First-principles data

Crystal	Space group	System	Functional	Remark	Result
tetragonal ZnLa₂BaS₅	No. 140	-	DFT (PBEsol)	-	static relative permittivity 21.2
tetragonal ordered Ca₂LaAl₀.₅In₀.₅O	No. 139	-	MACE-MPA-0 (machine-learned potential)	-	bulk elastic modulus 57 GPa
lithium niobate-type ZnGeO₃	-	-	DFT (r2SCAN)	-	static relative permittivity 17.9
hexagonal InScSe₂	No. 194	cell parameters taken from ScInS₂	DFT (PBEsol)	without LO-TO splitting	highest optical phonon frequency at Γ 320 cm⁻¹